Calculated properties

[DFT-r2SCAN] amorphous InGaZnO4 of low density (5.53 g/cm³), O atom (neighbours Ga at 1.91 Å (which has 3 O), Zn at 1.95 Å (3 O), Zn at 2.06 Å (4 O), Zn at 2.14 Å (4 O); 2.7 Å from the defect) at an O vacancy (charge +1; the missing O was bonded to 2 Ga and 3 Zn; nearest metals Ga at 1.6 Å, Zn at 2.3 Å, Zn at 2.4 Å, Ga at 2.4 Å and Zn at 2.4 Å) (remark: a learned potential made the glass; this form is never the stable one in HSE06): local s spin magnetization inside the PAW sphere = 0.009 electrons, atomic p spin population (PAW sphere) = 0.065 electrons